crystal	case	method	remark	transition level above valence band of In0.5Ga0.5As (+1/0) [eV]
•Ga≡As3 defect near the Al<sub>2</sub>O<sub>3</sub>/In<sub>0.5</sub>Ga<sub>0.5</sub>As(110) interface	1.1 Å into the In0.5Ga0.5As from interface 1, the upper (110) face of In0.5Ga0.5As against Al2O3	HISS	one site in one model; one charge is only metastable; the same calculation in HSE06 failed its lab check on Si and SiC	1.18